Calculated properties

(0001) surface of β-Si3N4 with NH2 and NH coverages of 6.0 and 6.0 nm⁻², Hf atom (in AlCl2H5HfN3; bonded to 3 N, and to 4 N of the surface) of the adsorbed product of the step Hf-N-H* + AlCl3 → Hf-N-AlCl2* + HCl (earlier: HfCl4 binds at N-H and loses Cl as HCl, then NH3 replaces the grafted group's Cl with NH2, releasing HCl (three times)), adsorbate coverage of 0.67 per nm² | r²SCAN+rVV10 (remark: the product may have lower forms) | shortest Hf-N bond distance 2.01 angstrom | longest Hf-N bond distance 2.35 angstrom | shortest Hf–N bond length to the surface 2.17 angstrom | d_max(Hf–N) to the surface 2.62 angstrom | height relative to the topmost heavy atom of the surface before adsorption 0.7 angstrom
gaseous RuCl2Br⁺, triplet, cation of: bromodichlororuthenium | PBE0-D3(BJ)//ωB97X-D3(BJ) (remark: a ground state's spin is unsure) | quintet-state electronic energy with respect to the triplet state 0.01 eV
substitutional La_Hf defect at the (100) 180° domain wall of Pca2_1 Hf0.5Zr0.5O2, tetragonal pattern unchanged across the wall, polar layers unshifted, cations ordered in alternating planes ⊥ c, charge q = -1, defect position (0, 0, 0) in nonpolar parent-cell coordinates, wall area 51 Å²/defect | r²SCAN+rVV10 (remark: not checked against measurements; uncorrected for its images' field, which can attract the wall) | defect energy offset between the two domains, magnitude 0.030 eV
amorphous InGaZnO4 of low density (5.24 g/cm³), In atom (bonded to 5 O; 3.37 Å from the defect) at an O vacancy (charge +2; the missing O was bonded to 3 In and 1 Zn; nearest metals In at 2.4 Å, In at 2.6 Å, Zn at 2.8 Å, In at 3.2 Å and Zn at 3.3 Å) | HSE06 on r²SCAN geometries (remark: such values missed their lab check, which had only other elements; a learned potential made the glass; includes a lasting rearrangement of the glass) | ¹¹⁵In C_Q 114 MHz
the reaction HCOOH* → COOH* + H* on Mo(110) precovered with 8.9 Cl per nm², 1.12 nm² cell | harmonic transition-state theory on RPBE//rev-vdW-DF2 (remark: the layer rearranges into a higher form than its reference, and a lower one may exist) | log10 k_fwd (s⁻¹) at 200 °C -12.1 | log10 k_fwd (s⁻¹) at 300 °C -8.2 | log10 k_fwd (s⁻¹) at 400 °C -5.5 | log10 of the backward rate constant in site⁻¹ s⁻¹ at 300 °C and unit coverages 5.6 | common logarithm of the reaction probability per surface collision from the gas phase at 300 °C, layer blocking not included -24.5
elementary step Ta(HCl)(NH2)Cl2(ad) → Ta(NH2)Cl2(ad) + HCl(ad) on ε-TaN(10-11) terminated by N atoms | harmonic transition-state theory on r²SCAN+rVV10//rev-vdW-DF2 (remark: the same calculation in rev-vdW-DF2 missed its lab check on barriers; a reactant or product has no intact minimum) | log10 k_fwd (s⁻¹) at 200 °C 11.3 | log10 k_fwd (s⁻¹) at 300 °C 11.6 | log10 k_fwd (s⁻¹) at 400 °C 11.9
c-C5H6 adsorbate on the (111) facet of Ni | detailed balance with unit sticking on optB88-vdW//rev-vdW-DF2 (remark: the same calculation in rev-vdW-DF2 missed its lab check on binding energies) | base-10 logarithm of the desorption rate constant in s⁻¹ at 200 °C 0.4 | base-10 logarithm of the desorption rate constant in s⁻¹ at 300 °C 3.3 | base-10 logarithm of the desorption rate constant in s⁻¹ at 400 °C 5.4
gaseous SiH3(nPr) | PBE0-D3(BJ) | R(Si-H), central atom-ligand 1.489 angstrom | R(Si-C), central atom-ligand 1.875 angstrom | q(Si) of the central atom, IAO 0.64 e | atoms-in-molecules (AIM) charge of the central Si atom 2.71 e